Calculated properties

akimotoite (MgSiO3) (R-3), +4.5% uniaxial strain along [0001] | N12-SX | calculated band gap 8.19 eV [observed: unstrained MgSiO3 (enstatite, Pbca): band gap = 8.8 eV (300 K, normal-incidence specular reflectance)]
GaPSiSe (P3m1) | PET-OMat-S+D3(BJ) (machine-learned potential) | lowest optical phonon at the zone centre (negative if imaginary) 71.37 cm⁻¹
Cu2SrTe2 (I4/mmm) | BLYP | mean electron effective mass 0.24 electron masses
Mo3TiS6Te2 (P3m1) | r²SCAN+D3(BJ) | lowest optical phonon at the zone centre (negative if imaginary) 16.43 cm⁻¹
cadmium diarsenide (I4_122), -0.8% uniaxial strain along [110] | M06-HF | calculated smallest direct gap 5.356 eV
TiNiPd2 (P4/mmm), at 3 GPa | HSE06 | calculated band gap 0.00 eV
HgRb2GeSe4 (I-42m), -1% biaxial strain in the (100) plane | PET-OMat-S (machine-learned potential) | volume 31.3 Å³ per atom
AlGaMn4 (Cmmm), -3.6% biaxial strain in the (001) plane | r²SCAN (remark: without LO-TO splitting) | highest zone-center phonon frequency 422 cm⁻¹
Ag8La2SrBa (Immm) | r²SCAN | density of states within about 0.4 eV of the Fermi level 0.615 states/eV per atom
RuCaO4 (I4_1/a), +1% biaxial strain in the (001) plane, other dimensions held | r²SCAN0 | calculated band gap 3.26 eV
MnMgSi (P4/nmm) | rVV10 (remark: not the ground state) | lowest optical phonon at the zone centre (negative if imaginary) 173.5 cm⁻¹
ZnHg2Cd2S5 (R3m) | Stillinger-Weber (force field) | volume 23.8 Å³ per atom
Sr6SiGeO2 (Imm2), at 0.5 GPa | revPBE0 | calculated smallest direct gap 1.278 eV
AlLiSe2O8 (C2/m) | r²SCAN | hole mass (harmonic mean over directions) 2.035 m_e
HfBaSb2O8 (C2/m) | r²SCAN+D3(BJ)-ATM (remark: doubtful) | hole mass (harmonic mean over directions) 3.473 m_e
silver thioarsenate (I-42m) | HSE06 | formation energy -0.17 eV per atom